{"formula": "orthorhombic Mn2GaAl", "sg": "Pmmm", "case": "AFM, alternating (010) planes", "xc": "RPBE", "calculated Eg [eV]": 0.00}
{"formula": "ZnO", "sg": "F-43m", "case": "-4.5% biaxial strain in the (110) plane", "xc": "PET-OMat-S (machine-learned potential)", "lowest ω_opt(Γ) (< 0 if imaginary) [cm^-1]": 382.6}
{"formula": "trigonal Sn2Pt2S7Se", "sg": "P3m1", "case": "-1.5% biaxial strain parallel to (0001)", "xc": "HSE06@PBE", "remark": "doubtful: the step to a band edge, which was taken from another method's bands, may not hold here", "calculated Eg (direct) [eV]": 2.057}
{"formula": "α-quartz silica", "xc": "HSE06@PBE", "calculated Eg [eV]": 7.60, "experiment": "band gap = 9.0 eV (quartz, approximate)"}
{"formula": "trigonal SbAlNAs", "sg": "P3m1", "xc": "DFT-PBE", "calculated Eg [eV]": 0.00}
{"formula": "trigonal Sr2CaO3", "sg": "P-3m1", "case": "+1.2% biaxial strain parallel to (0001)", "xc": "GW (G₀W₀@PBE)", "calculated Eg (direct) [eV]": 5.316}
{"formula": "Zr2VRu3Si3", "sg": "Amm2", "case": "-2.4% biaxial strain in the (001) plane", "xc": "DFT-PBE", "unit-cell edge length a [Å]": 3.584, "cell parameter along the b axis [Å]": 10.93, "length of lattice vector c [Å]": 6.807, "density ρ [g/cm³]": 7.732, "average nearest-neighbour interatomic distance [Å]": 2.513, "shortest center-to-vertex distance in the Ru coordination polyhedron [Å]": 2.359}
{"formula": "orthorhombic Co3NiSi8", "sg": "Cmmm", "case": "at p = 4 GPa", "xc": "SCAN", "DOS within ~0.4 eV of EF [states/eV per atom]": 0.256}
{"formula": "tetragonal NiAuMg2", "sg": "P4/mmm", "case": "-0.5% biaxial strain parallel to (110)", "xc": "PET-OMAD-S (machine-learned potential)", "remark": "doubtful: it relaxed to a cell whose proportions differ from the given one's by over 8%", "mean atomic volume [Å3/atom]": 15.4}
{"formula": "tetragonal TaNbRu2", "sg": "P4/mmm", "xc": "DFT-PBEsol", "DOS within ~0.2 eV of EF [states/eV per atom]": 0.877}
{"formula": "orthorhombic Rb2Fe2As2O7", "sg": "Imm2", "xc": "PBE+U", "largest on-site spin moment [μ_B]": 4.180}
{"formula": "willemite-II silicon nitride", "case": "+1% biaxial strain parallel to (001)", "xc": "DFT-PBEsol", "remark": "doubtful", "hole effective mass mh* harmonically averaged over directions [m₀]": 1.336}